| Crystal | Case | Method | Remark | Bond length F-C [Å] | Height above the adsorbate-free surface's top heavy atom [Å] |
|---|---|---|---|---|---|
| amorphous Al2O3 with a surface OH density of 7.2 nm⁻² | F atom (in a molecule with no bond to the surface; bonded to C; one of 3 alike) of intact adsorbed CF3COOH, areal coverage of 0.90 per square nanometer | r2SCAN+rVV10 | one small patch, and a learned potential made the glass; the surface is metastable, as it has a lower form; at best metastable, as a reacted form is lower | 1.35 | 0.3 |